Simulation summary

| formula | space group | theory | volume [Å³ per atom] |
|---|---|---|---|
| MoSeTe | P6₃mc, no. 186 | PBE+D3(BJ) | 21.8 |